DFT results

TiS2 in R-3m | HSE06 | calculated band gap: 0.65 eV [observed: TiS2 (CdI2 type, P-3m1): band gap = 0.3 eV (single crystal)]
orthorhombic In2BiSbO8 in Immm | r2SCAN | calculated smallest direct gap: 0.220 eV
triclinic C10H10Cl2CdN6O2 in P-1 | HSE06+D3(BJ) (remark: doubtful) | hole mass (harmonic mean over directions): 2.463 m_e
CoCuIn in I4mm, at 4 GPa | optB88-vdW | volume: 13.9 Å³/atom